formula & space group & system & functional & remark & isotropic ²⁷Al hyperfine coupling a [MHz] & axial ²⁷Al hyperfine coupling b (A∥ = a + 2b) [MHz] \\
\hline
alpha-Al2O3 & R-3c & Ge on Al's site next to a vacancy of Al, charge 0, spin 1, about C1 symmetry, nucleus: Al with 6 O at 1.84 to 1.99 Å, 1.87 Å from the atom with the most spin, mean of 2 alike & PBEsol on HSE06 geometries & the ground state is unsure; the isotropic part lacks core polarization & -8.21 & 0.47 \\
wurtzite AlN & - & Al on the N site, charge -1, spin 1/2, about Cs symmetry, nucleus: Al with 3 N at 1.87 to 1.91 Å and 1 Al at 2.27 Å, 2.27 Å from the atom with the most spin, mean of 2 alike & HSE06 & the isotropic part lacks core polarization & 223 & 22.3 \\